Computed values

rutile TiO₂, Sn substituting for Ti (Sn_Ti) by DD-RSH-CAM (remark: this charge state isn't settled) => Sn–O nearest-neighbour bond length for charge +2 1.93 angstrom, Sn off-site displacement, q = +2 0.29 angstrom